First-principles data

PBEsol predicts that Sr₃Al₂Se₆ (strontium aluminum selenide) [No. 139] has a mean atomic volume of 26.3 Å^3/atom.

r²SCAN+D3(BJ)-ATM gives Ba₃Sc₂Cu₂O₅S₂ [No. 139] a softest optical mode frequency at q = 0 (negative if unstable) of 45.80 cm-1, an orientationally averaged electronic relative permittivity εr,∞ of 5.367, a n∞ (orientational average) of 2.317 and an optical anisotropy Δn (ne − no) of -0.111.